Calculated properties

compound	symmetry	functional	result
Fr2BiF6	P-3m1	PET-MAD-S 1.6 (machine-learned potential)	isotropic shear modulus μ (Hill approximation) 22.98 GPa; Young's modulus (Voigt–Reuss–Hill average) 60.48 GPa; C11 77.70 GPa; C12 40.77 GPa; C13 41.97 GPa; C33 89.18 GPa
Ag2GeSiS4	Pmn21	PET-OMAD-S (machine-learned potential)	isotropic shear modulus μ (Hill approximation) 15.70 GPa; Young's modulus (Voigt–Reuss–Hill average) 42.54 GPa; isotropic Poisson ratio (VRH) 0.355; speed of sound (longitudinal, polycrystalline) 3.994 km s⁻¹; isotropic aggregate V_S 1.893 km s⁻¹; Θ_D (elastic) 229.6 K
MgZnPbSnTe4	P2/m, monoclinic	DFT-PBEsol	isotropic shear modulus μ (Hill approximation) 22.41 GPa; Young's modulus (Voigt–Reuss–Hill average) 58.53 GPa; isotropic Poisson ratio (VRH) 0.306; speed of sound (longitudinal, polycrystalline) 3.426 km s⁻¹; isotropic aggregate V_S 1.811 km s⁻¹; Θ_D (elastic) 198.2 K
VTi3C3N	R3m	PET-OMAD-S (machine-learned potential)	isotropic shear modulus μ (Hill approximation) 174.2 GPa; Young's modulus (Voigt–Reuss–Hill average) 427.4 GPa; C11 481.9 GPa; C12 136.6 GPa; C13 162.8 GPa; C33 455.4 GPa
Ti5Ni3	P4/mmm, tetragonal	SevenNet-0 (machine-learned potential)	isotropic shear modulus μ (Hill approximation) 27.64 GPa; Young's modulus (Voigt–Reuss–Hill average) 77.99 GPa; C11 176.1 GPa; C12 133.6 GPa; C13 132.1 GPa; C33 165.9 GPa
Zr2Ti3Ge4	P21/c, monoclinic	SevenNet-0 (machine-learned potential)	isotropic shear modulus μ (Hill approximation) 39.98 GPa; Young's modulus (Voigt–Reuss–Hill average) 107.8 GPa; isotropic Poisson ratio (VRH) 0.348; speed of sound (longitudinal, polycrystalline) 5.115 km s⁻¹; isotropic aggregate V_S 2.471 km s⁻¹; Θ_D (elastic) 319.3 K
Bi2Sb2STe5	Cm	DFT (LDA)	isotropic shear modulus μ (Hill approximation) 23.91 GPa; Young's modulus (Voigt–Reuss–Hill average) 59.56 GPa; isotropic Poisson ratio (VRH) 0.245
ZnSnSb2	I-42d, tetragonal	MACE-MPA-0 (machine-learned potential)	isotropic shear modulus μ (Hill approximation) 16.08 GPa; Young's modulus (Voigt–Reuss–Hill average) 43.08 GPa; C11 54.38 GPa; C12 37.30 GPa; C13 39.25 GPa; C33 63.18 GPa